Calculated properties

TmBi₂O₄Br(001) in No. 123, top layer a half-occupied layer of Br, then Bi, from the bulk band edges | HSE06 (remark: 4f levels left out) | ionization potential 7.34 eV
BaZn₂Si₂O₇(110) in No. 63, top layer 2 O, then Si, from the bulk band edges | HSE06 | ionization potential 7.98 eV
BaSrAs₂(112̄0) in No. 189, top layer a half-occupied layer of Sr, then 2 Sr, from the bulk band edges | r2SCAN+rVV10 | ionization potential 2.65 eV
half-Heusler TiPtSn(111), top layer Sn, then Pt, from the bulk band edges | r²SCAN | ionization potential 4.48 eV
Sb3AsS6 in Pmc21, (010) surface, ending in S over Sb, S, S and Sb, from the bulk band edges | r2SCAN+rVV10 | ionization potential 5.92 eV
Th₂N₂Te(101) in No. 139, top layer Th, then N, from the bulk band edges | HSE06 | ionization potential 3.25 eV
Ba₂Mg₂P₃(100) in No. 12, top layer Ba, then P, from the bulk band edges | r2SCAN+rVV10 | ionization potential 1.91 eV
GaAl3P4 in P-43m, (110) surface, ending in GaAlP2 over Al2P2, from the bulk band edges | HSE06 | ionization potential 6.15 eV
spinel MgRh₂O₄(100) in No. 227, top layer a half-occupied layer of Mg, then 2 O, from the bulk band edges | HSE06 | ionization potential 5.37 eV
Rb₂Mo₃O₉(SeO₃) in No. 173, (101̄0) facet, top layer O (out of MoO₄), then a half-occupied layer of Se, O, MoO₃ (out of MoO₄) and MoO₂, from the bulk band edges | r²SCAN | ionization potential 7.36 eV
InP₄N₇(010) in No. 31, top layer In (out of InP₂), then 2 N, 2 P (out of InP₂) and 3 N, from the bulk band edges | HSE06 | ionization potential 5.69 eV